[AMSET without the carriers' screening of phonons (r2SCAN's bands fitted to HSE06's, with spin-orbit coupling)] ordered Mg0.25Cd0.75Se in I-42m, no. 121: fraction of electron scattering due to polar phonons in the pure crystal at 600 K = 96 %, n-type power factor anisotropy at 600 K (AMSET, best-axis peak over worst-axis value at the same doping) = 1.0, AMSET power factor at 600 K and optimal electron doping along the most favourable axis = 3.6 μW/(cm K²), electron conductivity σ_n at 600 K (10¹⁹ electrons/cm³, AMSET) = 128 S/cm, μ_e (n = 10¹⁹ cm⁻³, 600 K, AMSET) = 80 cm²/Vs
[AMSET without the carriers' screening of phonons (r2SCAN's bands fitted to HSE06's, with spin-orbit coupling)] stannite copper magnesium tin sulfide: fraction of electron scattering due to polar phonons in the pure crystal at 600 K = 93 %, n-type power factor anisotropy at 600 K (AMSET, best-axis peak over worst-axis value at the same doping) = 1.1, AMSET power factor at 600 K and optimal electron doping along the most favourable axis = 6.3 μW/(cm K²), electron conductivity σ_n at 600 K (10¹⁹ electrons/cm³, AMSET) = 135 S/cm, μ_e (n = 10¹⁹ cm⁻³, 600 K, AMSET) = 84 cm²/Vs
[AMSET without the carriers' screening of phonons (r2SCAN's bands fitted to HSE06's, with spin-orbit coupling)] Al2GeS in I-42d, no. 122: fraction of electron scattering due to polar phonons in the pure crystal at 600 K = 96 %, n-type power factor anisotropy at 600 K (AMSET, best-axis peak over worst-axis value at the same doping) = 1.2, AMSET power factor at 600 K and optimal electron doping along the most favourable axis = 19.8 μW/(cm K²), electron conductivity σ_n at 600 K (10¹⁹ electrons/cm³, AMSET) = 87 S/cm, μ_e (n = 10¹⁹ cm⁻³, 600 K, AMSET) = 54 cm²/Vs
[AMSET without the carriers' screening of phonons (r2SCAN's bands fitted to HSE06's, with spin-orbit coupling)] Ba3In2P4 in C2/c, no. 15: fraction of electron scattering due to polar phonons in the pure crystal at 600 K = 97 %, n-type power factor anisotropy at 600 K (AMSET, best-axis peak over worst-axis value at the same doping) = 1.6, AMSET power factor at 600 K and optimal electron doping along the most favourable axis = 10.4 μW/(cm K²), electron conductivity σ_n at 600 K (10¹⁹ electrons/cm³, AMSET) = 11 S/cm, μ_e (n = 10¹⁹ cm⁻³, 600 K, AMSET) = 7 cm²/Vs
[AMSET without the carriers' screening of phonons (r2SCAN's bands fitted to HSE06's, with spin-orbit coupling)] In2SiTe in I-42d, no. 122, temperature: 600, bands: hse06, carriers: electrons, doping: 19: fraction of electron scattering due to polar phonons in the pure crystal at 600 K = 92 %, 1/τ_POP (electrons, pure crystal, 600 K) = 21.3 per ps, n-type Seebeck coefficient S (10¹⁹ cm⁻³, 600 K, AMSET) = -127 μV K⁻¹